HISS run on Ga_i point defect near the interface of a-HfO2 on a-In3GaZn2O8, 0.1 Å into the amorphous HfO2 from interface 2, bonded to 5 O at charge +3 (remark: one site in one model; shallow levels aren't counted; includes a wider rearrangement of the stack) finished: thermodynamically stable charge state for all Fermi levels in the gap of amorphous In3GaZn2O8 = 3 e